Calculated properties

crystal	case	functional	remark	Bader charge on O in the ground state [e]	Bader charge of O with the core hole (hole charge included) [e]
α-cristobalite SiO2(101) surface with 4.9 single silanol groups per nm²	surface O atom (bonded to Si, and to Sn of the adsorbate; 0.3 Å below the adsorbate-free surface's top heavy atom) beside the adsorbed product of the step Sn-O-H* + Hf(NMe2)4 → Sn-O-Hf(NMe2)3* + HNMe2 (earlier: SnCl4 binds at O-H and loses Cl as HCl, then H2O replaces the grafted group's Cl with OH, releasing HCl (three times)), coverage = 0.61/nm2	r²SCAN on r²SCAN+rVV10 geometries	the product may have lower forms	-1.47	-0.84